First-principles data

Q: What does r2SCAN+rVV10 give for Pb-doped α-PbO2-type TiO2 (1 Pb_Ti + 1 V_O per 8 f.u.) (lowest in energy of the arrangements tried, cell shape and volume relaxed, space group P1) (remark: not checked against measurements; the α-PbO2-type cell is partly reconstructed; the α-PbO2-type cell's phonons weren't tested)?
A: The min. lattice const. is 4.654 Å, the intermediate lattice parameter is 5.044 Å, the largest unit cell length is 5.472 Å, the unit-cell volume per formula unit (V/Z) is 32.05 Å³ and the largest deviation of an atom from its ideal position is 1.17 Å.